Relaxed structures from a DFT study of the reaction H* + H* → H2(g) (recombinative desorption) at two top atoms that face each other across a trough (Al-H and Sb-H) on otherwise clean AlSb(110)

They can include metastable forms and reference structures, such as a clean host or a free molecule. Learned potentials proposed many of the starting structures, and made any amorphous part.

A slab (Al30H14Sb30), relaxed in r2SCAN+rVV10 with the first 24 atoms held:
74
Lattice="13.0637 0 0 0 12.3166 0 0 0 25" pbc="T T F"
H 2.177 3.626 6
H 6.532 3.626 6
H 10.886 3.626 6
H 2.177 9.784 6
H 6.532 9.784 6
H 10.886 9.784 6
H 0 0.912 6.114
H 4.355 0.912 6.114
H 8.709 0.912 6.114
H 0 7.071 6.114
H 4.355 7.071 6.114
H 8.709 7.071 6.114
Al 0 0 7.404
Al 4.355 0 7.404
Al 8.709 0 7.404
Sb 2.177 4.619 7.404
Sb 6.532 4.619 7.404
Sb 10.886 4.619 7.404
Al 0 6.158 7.404
Al 4.355 6.158 7.404
Al 8.709 6.158 7.404
Sb 2.177 10.777 7.404
Sb 6.532 10.777 7.404
Sb 10.886 10.777 7.404
Al 10.882 3.005 9.548
Al 2.184 9.142 9.521
Al 6.525 9.155 9.545
Al 10.888 9.153 9.544
Sb 0 1.47 9.601
Sb 4.357 1.473 9.6
Sb 8.71 1.462 9.604
Al 2.177 3.011 9.557
Al 6.539 3.009 9.551
Sb 0.001 7.615 9.616
Sb 4.357 7.607 9.617
Sb 8.707 7.626 9.606
Sb 2.182 10.691 11.704
Al 4.37 12.231 11.74
Al 13.053 12.218 11.733
Sb 2.184 4.516 11.773
Sb 6.547 4.528 11.751
Sb 10.872 4.531 11.75
Al 0 6.061 11.768
Al 4.365 6.067 11.781
Al 8.706 6.096 11.768
Sb 6.536 10.673 11.76
Sb 10.882 10.668 11.762
Al 8.708 12.23 11.754
Al 2.226 9.051 13.816
Sb 0 1.53 13.859
Sb 4.374 1.548 13.869
Sb 8.695 1.492 13.911
Al 6.551 3.114 14.043
Al 10.864 3.056 14.003
Sb 4.38 7.534 13.984
Sb 8.697 7.64 13.966
Sb 13.055 7.607 13.963
Al 6.485 9.165 13.997
Al 10.886 9.174 14.008
Al 2.183 3.097 14.074
Al 0.043 5.542 15.634
Al 8.666 5.571 15.63
Al 8.698 11.791 15.59
Al 4.611 11.915 15.575
Al 12.837 11.901 15.568
Sb 2.193 10.803 15.903
Al 4.349 5.98 16.189
Sb 10.88 4.322 16.349
Sb 2.214 4.32 16.404
Sb 6.494 4.339 16.38
Sb 6.576 10.435 16.406
Sb 10.841 10.461 16.402
H 2.189 9.763 17.243
H 4.332 6.999 17.417
